| crystal | symmetry | system | method | result |
|---|---|---|---|---|
| BiRu2O5 | P2/m | - | r2SCAN+rVV10 | ΔH$_{f}$ -1.13 eV/atom |
| Bi$_{3}$GaSe$_{6}$ | #11 | - | r2SCAN+rVV10 | atomic volume 29.0 A^3/atom |
| SrMgGe | #62 | - | DFT (r2SCAN) | crystal density 3.96 g/cm³; crystal binding energy relative to isolated atoms 3.09 eV/atom |
| Fe$_{2}$Ni | #139 | - | DFT-PBEsol | ΔH$_{f}$ 0.02 eV/atom |
| ThScPt$_{2}$ | #225 | - | DFT (r2SCAN) | atomic volume 21.2 A^3/atom |
| Co$_{7}$Ni | #225 | (111) slab | DFT (r2SCAN) | surface energy 2.30 J/m² |
| Mn9Ga4Al3 | P4/mmm | - | DFT (r2SCAN) | incompressibility 75 GPa |
| Hg2SnSiAs4 | I-4 | (123) surface | r2SCAN+rVV10 | surface energy 0.70 J/m² |